Simulation summary

The (100) surface of YZn3 [Pnma] (ending in Zn over YZn) was studied in DFT (r2SCAN), where its vacuum work function equals 3.67 eV. Within r2SCAN+rVV10, the (001) facet of Cl₂Tl [#88] (Cl termination above Tl, from the bulk band edges) is found to have an IP of 7.55 eV.